First-principles data

isolated neutral I–W diatomic system, lowest electronic state found, head-on collision, vs. center-of-mass energy by scalar-relativistic r2SCAN (remark: not checked against measurements) -> minimum approach distance at an energy of 300 eV 1.008 Å, minimum approach distance at an energy of 1000 eV 0.752 Å, minimum approach distance at an energy of 3000 eV 0.554 Å
acetic acid adsorbed on bare anatase TiO2(101), coverage 0.86 per nm², intact by r2SCAN+rVV10 -> E$_{def}$,surf 0.40 eV, adsorbate contribution to the deformation energy 0.20 eV, adsorbate-slab interaction energy, excluding deformation energies -1.97 eV, nonlocal vdW term of the adsorption energy -0.26 eV
zinc-blende GaAs (#216), vacancy–silicon complex (Va$_\text{As}$–Si$_\text{As}$), net charge 0 e by r²SCAN (remark: such values missed their lab check, which had only other elements; one k-point can split like atoms by about 0.3 eV) -> Ga 2p initial-state CLS (binding-energy scale, perfect-crystal reference) of one atom at a distance of 4.2 Å from the defect centre -0.34 eV
α-cristobalite SiO$_{2}$(101) slab bearing 4.9 single silanols (≡Si-OH) per square nanometer of surface, band of the Si-O stretch of OH bonded to Hf and Si (mixed with the motion of the slab's own bonds; one mode per cell) at the reacting site before the step O-HfCl3* + H2O → O-HfCl2(OH)* + HCl (earlier: HfCl4 binds at O-H and loses Cl as HCl), slab model with a cell area of 1.6 nm² by PBEsol (remark: not checked against measurements; less sure, as it couples to atoms that were held; rough, from few k-points) -> infrared intensity per cell, sum of the two in-plane polarizations 500 km/mol
Al3Zr (Pm-3m), Zr vacancy by RPBE + dilute-defect thermodynamics (remark: the same calculation in r2SCAN missed its lab check on diffusion in compounds) -> effective defect formation energy E$_{f}$,eff from the local Arrhenius slope of concentration at 300 °C, stoichiometric compound 0.59 eV, apparent defect formation energy at 300 °C, 0.2 at.% excess Al 0.00 eV, apparent defect formation energy at 300 °C, 0.2 at.% excess Zr 1.16 eV
reaction Mo((CH3)3CN)2(N(CH3)2)2(g) + 2 SiH3N(CH3)2(g) → MoSi2(s) + 2 CH3C(CH2)CH3(g) + 4 CH3NCH2(g) + 6 H2(g) + N2(g) by RPBE//rev-vdW-DF2 (remark: this method missed its lab check, putting depositions too far uphill) -> ΔE$_{el}$ for the reaction 3.59 eV, Gibbs free energy of reaction at 200 °C and 1 bar partial pressure of each gas -4.09 eV, Gibbs free energy of reaction at 300 °C and 1 bar partial pressure of each gas -5.44 eV, Gibbs free energy of reaction at 400 °C and 1 bar partial pressure of each gas -6.80 eV
TaC (#225), tungsten at an interstitial site by optB86b-vdW on r2SCAN geometries (remark: not checked against measurements) -> dissolution energy of W, referenced to bulk W 11.44 eV
clean (110) surface of tungsten, reaction HfCp2Me2 → C12H15Hf* + H* (by C-H scission; HfCp2Me2 = bis(cyclopentadienyl)dimethylhafnium), 1.13 nm² periodic slab model by optB88-vdW//r2SCAN+rVV10 (remark: not checked against measurements; other bonds change too) -> ΔE$_{rxn}$ (separated reactants → adsorbed products, surface annealed) -3.81 eV
2H-WSe$_{2}$, phosphorus replacing selenium by r2SCAN+rVV10 with HSE06 band edges (remark: this method missed its lab check) -> q$_{max}$ (stable charge states) 0.00 e, lower end of the stable charge-state range -1 e
isolated neutral Cl–Mn diatomic system, vs. E$_{cm}$, classical scattering on the repulsive part of V(r), lowest state found by scalar-relativistic ωB97M-V (remark: not checked against measurements) -> elastic momentum-transfer cross section Q$_{m}$ at 100 eV 3.10 Å², elastic momentum-transfer cross section Q$_{m}$ at 300 eV 1.83 Å², elastic momentum-transfer cross section Q$_{m}$ at 1000 eV 0.923 Å², elastic momentum-transfer cross section Q$_{m}$ at 3000 eV 0.428 Å²
S substituting for Co at the Σ9 (221)[1-10] symmetric tilt grain boundary in fluorite CoSi2, solute coverage of 0.79 nm⁻² by PBEsol (remark: not checked against measurements; the solute's site lies off the boundary plane) -> E$_{seg}$ (best site, relative to the matching site in bulk CoSi$_{2}$, negative if bound) -0.03 eV
N on O's site in amorphous In-Ga-Zn oxide (In:Ga:Zn = 1:1:2) by DD-PBE0 (remark: a learned potential made the glass; not checked against measurements, and a related check on crystals missed) -> standard deviation σ of the site-resolved reaction energies for filling oxygen vacancies of charge 0 from ½N$_{2}$ to give defects of charge -1 with the Fermi level at the bottom of the conduction band 0.52 eV, standard deviation σ of the site-resolved reaction energies for filling oxygen vacancies of charge +2 from ½N$_{2}$ to give defects of charge -1 with the Fermi level at the bottom of the conduction band 0.59 eV
Br-loss channel forming InBr$_{2}$(CO)⁻ in DEA to gaseous InBr$_{3}$(CO) by r2SCAN-D4//ωB97X-D3(BJ) (remark: not checked against measurements) -> reaction threshold energy from thermochemistry at 0 K 0.13 eV
WCl6 adsorbed on fluorinated α-Al2O3(0001), with 15.3 bridging F per nm², coverage 0.73 per nm², intact by RPBE-D3//r2SCAN+rVV10 (remark: not checked against measurements) -> E$_{ads}$ (negative for stable adsorption) -0.40 eV
fcc Rh(331) with a flat, clean surface, primitive surface cell by r2SCAN + Boltzmann transport (remark: this method missed its lab check) -> drift-momentum loss fraction 1 − p on electron scattering (specular = 0) 0.880, Δρ·d per surface, thick-film limit, averaged over current directions 5.05 μΩ cm nm, (ρ − ρ$_{bulk}$)·d per surface of a thick film, current parallel to [1-10] 3.52 μΩ cm nm, (ρ − ρ$_{bulk}$)·d per surface of a thick film, current parallel to [11-6] 6.56 μΩ cm nm, non-specularity 1 − p of electron scattering, unrelaxed geometry (0 if specular) 0.845, fully diffuse value of one surface's contribution to (ρ − ρ$_{0}$)d in a thick film 5.73 μΩ cm nm
amorphous In-Ga-O with In:Ga = 2:1, O atom (bonded to 2 In and 2 Ga at 1.92 to 2.26 Å), quenched structure 2, no defects by r2SCAN with semicore states (remark: such values missed their lab check; a learned potential made the glass) -> electric quadrupole coupling constant C_Q of the O-17 nucleus 1.77 MHz
gas-phase dissociation MoCp2(NH2)2⁻ → MoCp2(NH2) + NH2⁻ by ωB97M-V//ωB97X-D3(BJ) (remark: not checked against measurements; a ground state's spin is unsure) -> E$_{diss}$ at 0 K 1.83 eV
amorphous HfO$_{2}$ with 6.7×10¹⁴ OH/cm², reaction Ru(tmm)(CO)3 → Ru(tmm)(CO)2* + CO (Ru(tmm)(CO)3 = tricarbonyl(trimethylenemethane)ruthenium) at a full inhibitor layer of trimethoxy(propyl)silane (bound by Si(nPr)(OMe)3 + H* → SiC5H13O2* + CH4O; 2.5 per nm²), less one molecule per cell,, in-plane cell area 1.19 nm², pressure of the gas 10 Pa by transition-state theory on ωB97M-V//r2SCAN+rVV10 (remark: not checked against measurements; one patch of a glass that a learned potential made; with estimated vibrations) -> log10 k$_{fwd}$ (k$_{fwd}$ in s⁻¹, adsorbed reactant) at 250 °C -3.1
gas-phase dissociation MoO2(NEt2) → MoO(NEt2) + O by r2SCAN-D4//ωB97X-D3(BJ) (remark: not checked against measurements) -> 0 K bond dissociation energy 6.80 eV
amorphous InGaZnO$_{4}$ quenched at 3 K/ps, O atom (bonded to 1 In, 1 Ga and 2 Zn; 2.57 Å from the defect) at interstitial H (charge +1; as a hydroxyl; nearest metals In at 2.3 Å, Zn at 2.4 Å, Zn at 2.4 Å, Ga at 2.7 Å and In at 2.8 Å) by HSE06 on r2SCAN geometries (remark: such values missed their lab check; a learned potential made the glass; includes a lasting rearrangement of the glass) -> electric quadrupole coupling constant C_Q of the O-17 nucleus -3.24 MHz
amorphous InGaZnO_x (In/Ga/Zn molar ratio 2/1/2), O atom (bonded to 2 In and 1 Zn at 1.96 to 2.11 Å), quenched structure 4, no defects by HSE06 on r2SCAN geometries (remark: such values missed their lab check; a learned potential made the glass; the sign means little, as η is near 1) -> electric quadrupole coupling constant C_Q of the O-17 nucleus -4.57 MHz
InF₃ + SiH₂Cl₂ → InClF₂ + SiH₂ClF (gas-phase ligand exchange) by ωB97X-D3(BJ) -> In–Cl internuclear separation for the new bond in the first-listed product 2.27 Å, Mayer bond order of the first product's new indium–chlorine bond 1.09, Hirshfeld charge of In in the first product 0.87 e, new Si–F bond length in the second product 1.59 Å, second-product Mayer bond order for the newly created Si–F bond 1.11, Hirshfeld charge on Si in the second product 0.44 e
third transition state in the aqueous cleavage of the Si-Ge bond of Si(OSiH3)(GeH3)2-GeH3 (a cluster model of SiGe under its native oxide) by HF2⁻, 3 further explicit waters, etchant at 1 mol/L, associative path; at this point: Si-F forms and H transfer by B3LYP-D4/C-PCM -> Si–Ge_LG distance (LG: leaving group) 6.610 Å, imaginary frequency (absolute value) 82 cm-1, Si···F distance for the bond being formed 2.344 Å, bond angle between the attacking and departing groups 42 deg
gaseous Ni(CO)2(SMe2), name: dicarbonyl(dimethyl sulfide)nickel by ωB97M-V without VV10//ωB97X-D3(BJ) (remark: not checked against measurements) -> mean static electronic polarizability ⟨α⟩ 16.1 Å³